Simulation summary

Q: What does r2SCAN give for the Ru3Si (101) surface (P4/mmm)?
A: The surface energy σ is 2.56 J/m^2.

Q: What does r2SCAN+rVV10 give for NaNbSiSb (P4/nmm)?
A: The V/N is 22.1 Å^3/atom.

Q: What does r2SCAN give for the Ni2P (110) surface (Fm-3m) (remark: on (110), nearest to Ni)?
A: The r²SCAN barrier height E_b for dissociative chemisorption of gaseous H2O is 0.44 eV, the ΔE‡_diss(H2O*, r²SCAN) is 0.83 eV, the r2SCAN TS energy for H2O dissociation relative to the gas-phase molecule and clean surface is 0.44 eV and the r2SCAN energy of H2O fragments coadsorbed on neighboring sites is -0.76 eV.

Task: estimate the r2SCAN result for Mg47Zn6OsN36 (P-6).
Answer: density 3.32 g/cc, energy relative to the most stable decomposition products 72 meV atom⁻¹ and cohesive energy 3.75 eV/atom

Task: estimate the r2SCAN result for CuNi4Co4Ga3O16 (P-4m2).
Answer: ΔH_f -1.46 eV/atom

Task: estimate the r2SCAN+rVV10 result for Cs3Li2CuTe3 (Cmme).
Answer: density 4.79 g/cc, energy relative to the most stable decomposition products 46 meV atom⁻¹ and cohesive energy 2.96 eV/atom

Q: What does r2SCAN give for LuYBi2 (R-3m)?
A: The net magnetization is 0.00 μB per atom.

Task: estimate the r2SCAN result for BaSrPd4Si4 (P4/mmm).
Answer: G 36 GPa and Young's modulus 91 GPa